1. La2NiCuSi4 (No. 38), neutral Si-on-Ni antisite (Si_Ni), 32-atom cell: HISS density of states N(E) averaged over approximately EF ± 0.4 eV 0.208 states/eV per atom
2. Mg2La3Au3Sn (No. 38), Ga atom occupying a Mg lattice site (Ga_Mg), 1 in 8: BEEF-vdW density of states N(E) averaged over approximately EF ± 0.4 eV 0.667 states/eV per atom
3. La2Rh3Co2B4 (No. 69), neutral B-on-Co antisite (B_Co), 33-atom cell: DFT-PBEsol density of states N(E) averaged over approximately EF ± 0.4 eV 0.385 states/eV per atom
4. Zr3TiIn3Se8 (No. 166), neutral Ne at an interstitial site (Ne_i), 30-atom cell: r²SCAN+D3(BJ) density of states N(E) averaged over approximately EF ± 0.4 eV 0.534 states/eV per atom
5. TiNbCo6 (No. 225), neutral Co vacancy (V_Co), 32-atom cell: hybrid DFT (HSE06) density of states N(E) averaged over approximately EF ± 0.4 eV 0.253 states/eV per atom, spin polarisation in the vicinity of the Fermi level -35.83 %, total magnetization of the cell 18.14 μB, maximum atom-resolved spin moment 1.504 μB
6. Mo2CuAl9 (No. 149), neutral Mo vacancy (V_Mo) (next to 12 Al), 36-atom cell: DFT-PBEsol density of states N(E) averaged over approximately EF ± 0.4 eV 0.468 states/eV per atom
7. V4CrMn (No. 123), neutral vanadium vacancy (Vac_V) (next to 1 Cr, 4 Mn and 9 V), 24-atom cell: hybrid DFT (HSE06) density of states N(E) averaged over approximately EF ± 0.4 eV 0.742 states/eV per atom
8. Ti4V2C3N3 (No. 156), neutral C-on-N antisite (C_N) (site 2 of 3), 48-atom cell: DFT (r2SCAN) (remark: doubtful: the cells may differ in a second way, such as a distortion that only some of them made, so their differences needn't come from the stated change) density of states N(E) averaged over approximately EF ± 0.4 eV 0.413 states/eV per atom
9. Ag5Pb2O6 (No. 162), Fe atom occupying an Ag lattice site (Fe_Ag) (3-fold site), 1 in 10: DFT-PBEsol density of states N(E) averaged over approximately EF ± 0.4 eV 0.153 states/eV per atom, spin polarisation in the vicinity of the Fermi level -22.00 %, total magnetization of the cell 4.04 μB, maximum atom-resolved spin moment 3.134 μB
10. NbMoSe3Te (No. 164), Bi atom occupying a Te lattice site (Bi_Te), 1 in 6: r²SCAN+rVV10 density of states N(E) averaged over approximately EF ± 0.4 eV 0.419 states/eV per atom
11. Zr7Te (No. 225), neutral H at an interstitial site (H_i), 32-atom cell: r²SCAN+SOC density of states N(E) averaged over approximately EF ± 0.4 eV 1.086 states/eV per atom
12. ScCu4Al (No. 216), Ga atom occupying an Al lattice site (Ga_Al), 1 in 4: hybrid DFT (HSE06) density of states N(E) averaged over approximately EF ± 0.4 eV 0.212 states/eV per atom
13. Hf2Zr3Sb3 (No. 193), Ti atom occupying a Hf lattice site (Ti_Hf), 1 in 8: DFT (r2SCAN) density of states N(E) averaged over approximately EF ± 0.4 eV 0.794 states/eV per atom
14. La2Au3ZnGa4 (No. 115), neutral Au vacancy (V_Au) (4-fold site), 30-atom cell: hybrid DFT (HSE06) density of states N(E) averaged over approximately EF ± 0.4 eV 0.397 states/eV per atom
15. NiPdSi (P-62m): hybrid DFT (HSE06) density of states N(E) averaged over approximately EF ± 0.4 eV 0.184 states/eV per atom, G_Hill 45.67 GPa, elastic constant C11 262.6 GPa, elastic constant C12 212.9 GPa, elastic constant C13 174.6 GPa, elastic constant C33 184.1 GPa
16. ordered Ba0.5Ca0.5CuSi (No. 164), neutral Si-on-Cu antisite (Si_Cu), 24-atom cell: optB86b-vdW density of states N(E) averaged over approximately EF ± 0.4 eV 0.520 states/eV per atom
17. V2PdAgS4 (No. 164), neutral Pd-on-Ag antisite (Pd_Ag), 32-atom cell: vdW-DF-cx density of states N(E) averaged over approximately EF ± 0.4 eV 0.502 states/eV per atom
18. ordered Hf0.5Ti0.5SeTe (No. 164): MS1 density of states N(E) averaged over approximately EF ± 0.4 eV 0.412 states/eV per atom
19. Ag8Al3 (C2/m), neutral Ag vacancy (site 2 of 4), 33-atom cell: MS1 density of states N(E) averaged over approximately EF ± 0.4 eV 0.271 states/eV per atom
20. SrAg3Al2 (Cmcm), neutral Ag vacancy (8-fold site), 24-atom cell: r²SCAN+SOC density of states N(E) averaged over approximately EF ± 0.4 eV 0.376 states/eV per atom
21. Sr2Cu3Se2O2 (No. 139), neutral Cu vacancy (V_Cu) (4-fold site), 36-atom cell: DFT-PBEsol (remark: doubtful: a missing or small moment may come from starting with too little spin, or none) density of states N(E) averaged over approximately EF ± 0.4 eV 0.295 states/eV per atom
22. Ti3Cr2Si3 (No. 193), neutral H at an interstitial site (H_i), 32-atom cell: DFT-PBEsol (remark: doubtful: the average over energy may be far from the value at the Fermi level itself, and can even change the other way) density of states N(E) averaged over approximately EF ± 0.4 eV 0.799 states/eV per atom
23. MgNiSi3 (No. 12): rMS-RPBEl density of states N(E) averaged over approximately EF ± 0.4 eV 0.242 states/eV per atom
24. RuAlO4 (P21/c), N substituting for O (next to 2 Al and 1 Ru), 1 in 24: DFT (r2SCAN) (remark: doubtful: the cells may be in different spin or electronic states, so their differences needn't come from the stated change) density of states N(E) averaged over approximately EF ± 0.4 eV 0.171 states/eV per atom, spin polarisation in the vicinity of the Fermi level 4.43 %, total magnetization of the cell 6.966 μB, maximum atom-resolved spin moment 1.660 μB